Computed values

Compound  Symmetry  Case  Functional  Surface energy [J/m2]
(100) PtFe3 surface  Fm-3m  half a layer of Fe termination above FePt  r2SCAN meta-GGA  2.55
Ca3Au2Bi2  Cmmm  (010) surface, ending in half a plane of Ca over Bi  r2SCAN+rVV10  0.78